According to DFT (PBEsol), the V(Ga)⁰ defect in Pt-Ni-Ga compound Pt4Ni3Ga (C2/m) (32-atom supercell, referenced to the pure elements) has a formation energy of 2.89 eV. According to r2SCAN meta-GGA, the V(Pt)⁰ defect in titanium platinum silicide (Ti3PtSi4) (Pm) (32-atom supercell, referenced to the pure elements) has a formation energy of 1.63 eV. According to r2SCAN meta-GGA, a neutral Ni-on-Cr antisite in Cr2Ir9Ni (P4/mmm) (48-atom cell, from the pure elements) (remark: doubtful) has a formation energy of 1.28 eV. According to r2SCAN+SOC, the V(Pt)⁰ defect (site 5 of 5) in Nb-Mo-Pt compound NbMoPt14 (P4/mmm) (32-atom supercell, referenced to the pure elements) (remark: doubtful: it includes the strain energy of another functional's geometry) has a formation energy of 1.30 eV. At the HSE06 hybrid DFT level, the V(Ru)⁰ defect (next to 3 Hf and 5 Sc) in Sc-Hf-Ru compound Sc2HfRu3 (P-3m1) (36-atom supercell, referenced to the pure elements) (remark: doubtful: it includes the strain energy of another functional's geometry) shows a formation energy of 2.48 eV. At the SCAN+rVV10 level, a neutral Th vacancy in K2ThAu2Te4 (C2/m) (36-atom cell, from the pure elements) (remark: doubtful: it includes the strain energy of another functional's geometry) shows a formation energy of 6.59 eV. At the PBEsol+D3 level, the V(Cd)⁰ defect (site 4 of 5) in ordered CdSe0.375Te0.625 (Cm) (32-atom supercell, referenced to the pure elements) (remark: doubtful: it includes the strain energy of another functional's geometry) shows a formation energy of 2.80 eV. At the HSE06 hybrid DFT level, a neutral O vacancy (site 3 of 4) in HfTiGe2O8 (P2) (24-atom cell, from the pure elements) (remark: doubtful: it includes the strain energy of another functional's geometry) shows a formation energy of 4.01 eV. At the HSE06 hybrid DFT level, the V(Sc)⁰ defect (12-fold site) in scandium telluride (Sc8Te) (P-62m) (27-atom host supercell, Sc-rich regime) (remark: doubtful: it includes the strain energy of another functional's geometry) shows a formation energy of 1.87 eV. According to MACE-MPA-0 (machine-learned potential), a neutral O vacancy in CaLa2O4 (Fd-3m) (28-atom cell, from the pure elements) has a formation energy of 6.34 eV. According to r2SCAN meta-GGA, the Rh(Zn)⁰ defect (next to 4 Cu, 2 Rh and 6 Zn) in Rh-Cu-Zn compound RhCu2Zn5 (C2/m) (32-atom supercell, referenced to the pure elements) (remark: doubtful) has a formation energy of -0.01 eV. At the rev-vdW-DF2 level, a neutral Rh vacancy in RhPd3Ge4 (Pm) (32-atom cell, from the pure elements) (remark: doubtful: it includes the strain energy of another functional's geometry) shows a formation energy of 1.33 eV. According to r2SCAN meta-GGA, the V(Pd)⁰ defect in Mg-Pd compound Mg2Pd (I4_1/amd) (48-atom host supercell, Mg-rich regime) has a formation energy of 0.36 eV. According to r2SCAN+rVV10, a neutral Ti-on-Mn antisite in MnB2TiO6 (R-3) (40-atom cell, from the pure elements) (remark: doubtful: the run may have ended in a false, metastable or unconverged electronic or spin state) has a formation energy of -1.33 eV. At the DFT-LDA level, the V(Al)⁰ defect (5-fold site) in Sr-Al compound Sr3Al11 (Immm) (42-atom host supercell, Al-rich regime) (remark: doubtful: it includes the strain energy of another functional's geometry) shows a formation energy of 1.04 eV. According to optB88-vdW, the V(Zn)⁰ defect (site 3 of 3) in Ca-Au-Zn-Al compound Ca2Au3Zn4Al (P-4m2) (30-atom supercell, referenced to the pure elements) (remark: doubtful: it includes the strain energy of another functional's geometry) has a formation energy of 0.55 eV. At the DFT (PBEsol) level, a neutral Os interstitial in NbOsSb (F-43m) (24-atom cell, from the pure elements) (remark: doubtful) shows a formation energy of 2.89 eV. At the SG4 level, the V(S)⁰ defect (site 2 of 3) in Cd6S5Se (C2) (36-atom supercell, referenced to the pure elements) (remark: doubtful: it includes the strain energy of another functional's geometry) shows a formation energy of 2.69 eV. At the DFT (PBEsol) level, the V(Sr)⁰ defect in Sr-Mg-Pt-In compound SrMg2PtIn (I4mm) (25-atom supercell, referenced to the pure elements) shows a formation energy of 2.21 eV. At the DFT-LDA level, the V(O)⁰ defect (site 1 of 4) in KSO4 (P-1) (24-atom supercell, referenced to the pure elements) (remark: doubtful: it includes the strain energy of another functional's geometry) shows a formation energy of -0.11 eV. According to optB88-vdW, a neutral P interstitial in Al3PAsSb (C2221) (24-atom cell, from the pure elements) (remark: doubtful: it includes the strain energy of another functional's geometry) has a formation energy of 3.07 eV. According to vdW-DF3-opt2, a neutral Zr vacancy (site 3 of 4) in Sr4Zr4O11 (P1) (38-atom cell, from the pure elements) (remark: doubtful: it includes the strain energy of another functional's geometry) has a formation energy of 1.63 eV. At the DFT (PBEsol) level, the V(Ni)⁰ defect (13-fold site) in Ni-Au compound Ni3Au4 (I4/mmm) (35-atom host supercell, Ni-rich regime) shows a formation energy of 0.76 eV. At the r2SCAN meta-GGA level, the V(Mo)⁰ defect in magnesium zinc molybdenum nitride (MgZnMo2N4) (P-3m1) (32-atom supercell, referenced to the pure elements) shows a formation energy of 6.76 eV. According to r2SCAN meta-GGA, a neutral Si vacancy (site 4 of 12) in GeSi12C3 (P1) (32-atom cell, from the pure elements) has a formation energy of 0.97 eV. At the MACE-MPA-0 (machine-learned potential) level, a neutral O vacancy (next to 2 Ge and 1 Pd) in a sheet of Pd2GeO6 (27-atom cell, from the pure elements) shows a formation energy of 1.72 eV. According to DFT (PBEsol), the V(Ge)⁰ defect in hafnium nickel germanide (HfNiGe) (F-43m) (24-atom supercell, referenced to the pure elements) has a formation energy of 4.68 eV. At the BEEF-vdW level, the Co(Cu)⁰ defect (next to 4 Co and 8 Cu) in Co-Ag-Cu compound CoAgCu6 (P4/mmm) (32-atom supercell, referenced to the pure elements) (remark: doubtful: it includes the strain energy of another functional's geometry) shows a formation energy of 0.12 eV. At the HSE06 hybrid DFT level, the Vac(Hf)⁰ defect in hafnium niobium vanadium carbide (HfNb2VC4) (I4/mmm) (32-atom supercell, referenced to the pure elements) (remark: doubtful: it includes the strain energy of another functional's geometry) shows a formation energy of 6.48 eV. At the r2SCAN meta-GGA level, the Ti(Mo)⁰ defect in MoTiCN (P-3m1) (32-atom supercell, referenced to the pure elements) shows a formation energy of -1.25 eV. At the r2SCAN meta-GGA level, the In(Sb)⁰ defect (4-fold site) in gold silver indium antimonide (Au5Ag2In6Sb2) (P1) (30-atom supercell, referenced to the pure elements) (remark: doubtful: it includes the strain energy of another functional's geometry) shows a formation energy of -0.56 eV. At the SevenNet-0 (machine-learned potential) level, the Se(i)⁰ defect in ZrHf4Se6Te4 (P3m1) (45-atom supercell, referenced to the pure elements) (remark: doubtful: it includes the strain energy of another functional's geometry) shows a formation energy of 0.83 eV.